Simulation summary

## Ga1 N1, complex formed by the gallium vacancy and boron on the gallium site (VGa–BGa), charge -2, spin 1/2, about C1 symmetry, nucleus: Ga with 4 N at 1.93 to 2.00 Å, 2.0 Å from the atom with the most spin
PBEsol on HSE06 geometries results
remark: the sign means little, as η is near 1
e²qQ/h for ⁶⁹Ga: -15.4 MHz